Simulation summary

Q: What does LDA give for a Mn dopant on a Ge site (MnGe) in rhombohedral GeAs2Te4 [R-3m] (1-in-4 replacement) (remark: doubtful: it includes the strain energy of another functional's geometry)?
A: The substitution energy is 0.8 eV.

Q: What does PBEsol give for the (1 1 0) face of tetragonal Hf4CuZn3 [P4/mmm] (11.4 Å thick film)?
A: The density of states within about 0.2 eV of the Fermi energy is 0.943 states/eV per atom.